Simulation summary

Calculations on an Al atom (in C2H6Al; bonded to 2 C, and to 2 Al of the surface) of the adsorbed product of the step AlHMe2 → AlMe2* + H* on uncovered (111) face of aluminum (coverage 0.91 per nm²) with r²SCAN+rVV10 (remark: the product may have lower forms) yield a min. Al-C bond distance of 1.97 Å, a maximum bond distance r_max(Al–C) of 1.98 Å, a shortest bond length Al-Al (to the surface) of 2.71 Å, a longest bond length Al-Al (to the surface) of 2.81 Å and a height above the topmost non-hydrogen atom of the adsorbate-free surface of 2.3 Å.
Calculations on Pd_Ga in monoclinic gallia (charge +1, on the Ga site with 6 O at 1.94 to 2.07 Å, atom: O with 2 Ga at 1.86 to 1.97 Å and 1 Pd at 1.99 Å, 2.0 Å from the defect) with HSE06 ΔSCF on r²SCAN geometries (remark: such values missed their lab check) yield an O 1s binding energy shift with respect to the corresponding site in the pristine bulk of 0.66 eV and an O 1s core-level shift with respect to the site-averaged pristine bulk value of 0.43 eV.
Calculations on the reaction MoF6* + BH2* → MoF5* + BH2F* on Mo(111) with rev-vdW-DF2 (remark: this method puts whole depositions too far uphill) yield a reaction energy for separately adsorbed reactants and products of -1.75 eV.
Calculations on the reaction tmeda* → CH3N(CH3)CH2CHN(CH3)CH3* + H* on Al-terminated NiAl(100) (tmeda: tetramethylethylenediamine) with RPBE//rev-vdW-DF2 (remark: not checked against measurements) yield a reaction energy for separately adsorbed reactants and products of -0.51 eV.
Calculations on the Hf_La–Vac_O pair in hexagonal lanthanum(III) oxide (charge -2, spin 3/2, on the O site with 4 La at a mean 2.39 Å, about C3v symmetry, nucleus: La with 7 O at 2.39 to 2.79 Å, 3.87 Å from the atom with the most spin, mean of 3 alike) with HSE06 (remark: hardly checked against measurements for such a metal; the ground state is unsure; the orbital term is left out, and may be large; the isotropic part lacks core polarization) yield a ¹³⁹La isotropic hyperfine coupling constant of 1.02 MHz and an anisotropic HF constant b of ¹³⁹La (defined by A∥ = a + 2b) of 0.72 MHz.
Calculations on the N_O–Vac_O pair in HfSiO₄ (hafnium orthosilicate) in I4₁/amd (in the lowest form on its migration path) with r²SCAN (remark: a rival form or path lies close; not checked against measurements) yield a relaxation volume of the defect with charge -1, electron chemical potential at the VBM of -0.5 Å^3 and a trace of the relaxation volume tensor for q = -1, EF at the CBM of -4.5 Å^3.
Calculations on the Mg_Ru + C_i defect complex in Ru (ruthenium metal) in P6₃/mmc (96-site supercell, 4.51 Å apart, sharing 1 host neighbour, C beside 6 Ru) with PBEsol on rescaled r²SCAN geometries (remark: not checked against measurements; the interaction reaches far, so further shells and periodic images may matter) yield an E_bind (> 0 attractive, < 0 repulsive) of 0.068 eV.
Calculations on calcium diffusion via vacancies in Pd₂Si (palladium silicide) in P-62m (on Pd's site, paired with a vacancy of Pd) with r²SCAN yield a net Bader charge of the Ca atom in the transition state of 1.37 e, a Ca magnetic moment at the saddle point of 0 μ_B, a transition-state relaxation volume of 12.5 Å^3, a shortest Ca-Pd interatomic distance at the saddle point of 2.78 Å and a shortest Ca-Si interatomic distance at the saddle point of 2.97 Å.
With HSE06 on r²SCAN geometries, we obtain for an H that isn't a hydroxyl's at an O vacancy holding one H (charge 0; with one electron trapped on metals) in a-InGaZnO (In:Ga:Zn = 2:1:3) (remark: not checked against measurements; a learned potential made the glass; such forms are almost never the stable ones; most sites may ionize in a larger cell; some sites aren't minima in HSE06; some sites have a separate and much higher structure than the next lower charge's) a mean ¹H Fermi contact hyperfine coupling across 10 sites of 46 MHz, a minimum isotropic ¹H HFCC across 10 sites of 2.0 MHz, a maximum isotropic hfc constant for ¹H (10 sites) of 124 MHz and a 1σ scatter of the ¹H Fermi contact coupling over 10 sites of 40 MHz.
Calculations on a shorted capacitor of polar (Pca21) HfO2 (001) between RhAl(110) electrodes (8 cation planes thick, CsCl-type RhAl strained to fit the film, abrupt single-domain model, polarization counted from cubic fluorite) with RPBE on r²SCAN+rVV10 geometries (remark: not checked against measurements) yield an internal electric field along the film normal (positive along the polarization) of 3.6 MV/cm.
With harmonic transition-state theory on rev-vdW-DF2, we obtain for the reaction Si2H6* → 2 SiH3* on Si-terminated tetragonal WSi2(112) precovered with 14.5 Si per nm² (1.24 nm² cell) (remark: this method missed its lab check on clean surfaces' barriers; the layer rearranges into a lower form than its reference; the search may have missed a lower arrangement of the layer) a log10 of the reactive sticking coefficient at 300 °C of -7.0.
Calculations on an O vacancy with 2 N in place of 2 O beside it near the interface of Al2SiO5 on GaN(0001) (0.8 Å into the amorphous Al2SiO5 from interface 1, the Ga face, (0001), of GaN against Al2SiO5) with HSE06 (remark: one site in one model; a metastable level; involves a charge at which two N have bonded as N2 or its anion; the defect moves or rebonds away from this site; includes a wider rearrangement of the stack; an unsure charge correction; its depth differs with its charge; this method missed its lab check) yield a +2/+1 CTL relative to the GaN VBM of 2.22 eV.
Calculations on the Al_Y–N_O pair in cubic yttrium(III) oxide in Ia-3 (charge 0, spin 1/2, on the Y site with 6 O at a mean 2.28 Å, about C1 symmetry, nucleus: Al with 3 O at 1.84 to 1.88 Å and 1 N at 1.95 Å, part of the defect, 1.95 Å from the atom with the most spin) with PBEsol on HSE06 geometries (remark: the isotropic part lacks core polarization) yield a ²⁷Al isotropic hyperfine coupling constant of -33.8 MHz and a ²⁷Al anisotropic hyperfine constant b (A∥ = a + 2b) of -0.75 MHz.
Calculations on polar orthorhombic (Pca21) Hf0.75Zr0.25O2 with Al on 6.25% of the cation sites and compensating vacancies on 1.56% of the O sites (stress-free, one quasi-random Hf23Zr7Al2O63 cell, uniform polarization reversal with the polar and spacer layers swapping roles) with HSE06 on r²SCAN+rVV10 geometries yield a computed band-gap energy (at the transition state) of 5.40 eV.
Calculations on the Y_Zr–Vac_O pair in zircon (ZrSiO₄) (charge 0, spin 1/2, about Cs symmetry, nucleus: O with 1 Si at 1.62 Å, 1 Zr at 2.12 Å and 1 Y at 2.34 Å, 3.53 Å from the atom with the most spin, mean of 2 alike) with DD-PBE0 on HSE06 geometries (remark: this charge is never the stable one) yield a ¹⁷O A_iso of -4.03 MHz, an anisotropic part b of the ¹⁷O hyperfine interaction (A∥ = a_iso + 2b) of -1.78 MHz, a ¹⁷O nuclear quadrupole coupling e²Qq/h of -3.19 MHz and an integrated spin magnetization in the atom's Voronoi volume of 0.018 electrons.
Calculations on CH₃C(CH₃)N* → CH₃CCH₃* + N* on the Al-terminated Ni₂Al₃(10-11) surface with harmonic transition-state theory on rev-vdW-DF2 (remark: this method missed its lab check on barriers) yield a log10 k_fwd (s⁻¹) at 200 °C of 5.6, a log10 k_fwd (s⁻¹) at 300 °C of 7.1, a log10 k_fwd (s⁻¹) at 400 °C of 8.1 and a log10 of the reverse rate constant in s⁻¹ at 300 °C, per site at unit coverages of -0.7.
With r²SCAN+rVV10//rev-vdW-DF2, we obtain for the reaction SiH3N(CH3)2* → SiH2N(CH3)2* + H* on Si-terminated tetragonal MoSi2(112) precovered with 1.8 C6H6 per nm² (1.65 nm² cell) (remark: the same calculation in rev-vdW-DF2 missed its lab check on clean surfaces' barriers; the barrier may be too high, as the path starts above the reactants' lowest state; the clean surface's cell may differ in width) a change in transition-state energy from the clean surface, with both energies relative to the gas of 0.80 eV.
With B3LYP-D4/C-PCM, we obtain for the hydrolytic scission of the Si–N linkage of Si(OSiH₃)₃-NHSiH₃, a molecular model of silicon oxynitride, facilitated by NH₃ in aqueous medium (3 further explicit waters, etchant at 1 mol/L, associative path) (remark: this method missed its lab check; ωB97M-V's Si-N barriers are far below those from measured etch rates) a free energy rise between the two structures that determine the ωB97M-V barrier (25 °C) of 68.8 kJ/mol.
With HSE06, we obtain for the F_O–Y_Hf pair in HfZrO₄ (HZO) in Pc (an ordered alloy, in its lowest form at each charge) (remark: not checked against measurements) an Ω_rel at q = 0 of 6.8 Å^3, a dE_f/dε for biaxial strain in the (001) plane, tension positive, q = 0 of -114 meV/% and a strain derivative of the defect formation energy under uniaxial tension along [100], charge state 0 of -38 meV/%.
Calculations on a C atom (bonded to H, N and 2 C; one of 2 alike) of intact adsorbed SiH3(NiPr2) on fluorinated monoclinic HfO2(-111), with 18.3 F per nm² (coverage 0.76 per nm²) with r²SCAN on r²SCAN+rVV10 geometries (remark: the surface is metastable, as it has a lower form; a bond of the surface opens) yield a ground-state q_Bader(C) of 0.43 e, a Bader charge on C in the core-hole state, including the charge of the hole of -0.72 e and a core-hole-induced increase in the adsorbate's Bader electron count (overestimates CT) of 0.08.
With ωB97M-V without VV10//ωB97X-D3(BJ), we obtain for gaseous Cr(C6H6)(CO)3 (name: (benzene)tricarbonylchromium) a dipole moment of 4.91 D.
Calculations on N₂ on clean β-Si₃N₄(0001) (coverage 0.67 per nm², intact) with HSE06-D3//r²SCAN+rVV10 (remark: not checked against measurements; the surface is metastable, as it has a lower form) yield an adsorption energy (negative if bound) of -0.59 eV.
With r²SCAN + one-dimensional multiphonon theory with HSE06 coupling, we obtain for Al_Sc in C-type scandium(III) oxide (on the Sc site with 6 O neighbours at a mean 2.12 Å, net spin 1 μB at charge +1 and 0 μB at charge 0, in a metastable form at charge 0) (remark: from an extrapolated curve; such values missed their lab check badly, and real capture can be far faster) a hole trapping cross-section at 300 K, direct multiphonon mechanism, trap charge 0 before capture of 3.9e-17 cm².
Calculations on Al on Zr's site next to Ta on Zr's site in monoclinic ZrO2 in P21/c (charge 0) with r²SCAN yield an O Bader charge (one atom, 1.0 Å from the defect center) of -1.35 e, an O Bader charge (one atom, 1.7 Å from the defect center) of -1.25 e, an O Bader charge (one atom, 2.4 Å from the defect center) of -1.43 e, an O Bader charge (one atom, 2.5 Å from the defect center) of -1.25 e, an O Bader charge (one atom, 2.7 Å from the defect center) of -1.43 e and an O Bader charge (one atom, 2.9 Å from the defect center) of -1.34 e.